{"compound": "orthorhombic PbSnSeTe", "space_group": "Pmm2", "system": "+1.2% biaxial strain in the (001) plane", "method": "r²SCAN", "lattice constant a [Å]": 4.466, "cell length b [Å]": 6.399, "unit-cell edge length c [Å]": 8.920, "mass per unit volume [g/cc]": 6.938, "average nearest-neighbor distance ⟨d_NN⟩ [Å]": 3.027, "d_min(Pb–first shell) [Å]": 3.023}
{"compound": "rhombohedral MgB2GeO6", "space_group": "R-3", "system": "at 8 GPa", "method": "r²SCAN", "volume per atom [Å3/atom]": 8.3}
{"compound": "trigonal ordered SnS1.2Te0.8", "space_group": "P3m1", "system": "-0.8% biaxial strain in the (0001) plane", "method": "rev-vdW-DF2", "theoretical E_g [eV]": 0.00}
{"compound": "rhombohedral Zn6S5Te", "space_group": "R3", "method": "r²SCAN", "theoretical smallest direct gap [eV]": 2.261}
{"compound": "orthorhombic Ag5Sn", "space_group": "Amm2", "method": "vdW-DF", "remark": "doubtful: it includes the strain energy of another functional's geometry", "formation energy per atom [eV/atom]": 0.11}
{"compound": "tetragonal Ni8Mg", "space_group": "I4/mmm", "system": "on the lattice of Ni8Al", "method": "HISS", "DOS within ~0.2 eV of E_F [states/eV per atom]": 0.203, "spin polarisation of the electronic states near the Fermi level [%]": -1.14, "maximum spin magnetic moment on a single atom [μB]": 0.795}
{"compound": "orthorhombic Ga5AlP2As4", "space_group": "Pmm2", "system": "+3.6% shear strain between [010] and [001]", "method": "PBEsol", "electron effective mass m* [m₀]": 0.07}
{"compound": "orthorhombic GeSiC3", "space_group": "Imm2", "system": "at 7.5 GPa", "method": "GFN1-xTB (tight binding)", "theoretical E_g [eV]": 0.00}
{"compound": "MgCu2SiS4", "space_group": "Pmn21", "system": "+1.5% biaxial strain in the (100) plane", "method": "LDA", "theoretical smallest direct gap [eV]": 1.534, "observed": "unstrained MgCu2SiS4 (orthorhombic, Pmn21): band gap 3.2 eV"}
{"compound": "tetragonal Ir4Cd3Si", "space_group": "I4/mmm", "method": "r2SCAN+SOC", "formation energy per atom [eV/atom]": 0.07}
{"compound": "Al4B3P7", "space_group": "Imm2", "method": "PBEsol", "longitudinal wave velocity of the polycrystalline aggregate [km/s]": 8.803, "polycrystalline shear wave velocity [km/s]": 5.144, "elastic Debye temperature θ_D [K]": 670.6}
{"compound": "monoclinic ordered Cs0.5K0.5AuCl4", "space_group": "C2", "system": "+1.5% shear strain between [010] and [001]", "method": "HSE06", "theoretical smallest direct gap [eV]": 3.385, "E_strain [meV per atom]": 0.129, "shear component of the stress tensor [GPa]": 0.081}